Calculated properties

gallium monophosphide, chromium on the gallium site (CrGa) | r2SCAN | dNN(Cr–P) at q = -2: 2.36 angstrom | magnitude of the Cr displacement from its lattice site for defect charge -2: 0.04 angstrom